RPBE//rev-vdW-DF2 gives the reaction 5/3 AlH3(N(CH3)3)(g) + WBr5(g) → W(s) + 5/3 AlBr3(g) + 5/3 N(CH3)3(g) + 5/2 H2(g) (remark: this method missed its lab check, putting depositions too far uphill) a ΔE_elec of reaction of -4.44 eV, a free energy change of the reaction at 200 °C, 1 bar of each gas of -6.46 eV, a free energy change of the reaction at 300 °C, 1 bar of each gas of -6.84 eV and a free energy change of the reaction at 400 °C, 1 bar of each gas of -7.23 eV.

optB88-vdW//rev-vdW-DF2 gives the reaction Ir(C2H4)2(acac)(g) + 7 H2O(g) → Ir(s) + 9 CO(g) + 29/2 H2(g) (acac: acetylacetonate) (remark: this method missed its lab check, putting depositions too far uphill) a ΔE_elec of reaction of 13.44 eV, a free energy change of the reaction at 200 °C, 1 bar of each gas of 0.48 eV, a free energy change of the reaction at 300 °C, 1 bar of each gas of -1.56 eV and a free energy change of the reaction at 400 °C, 1 bar of each gas of -3.62 eV.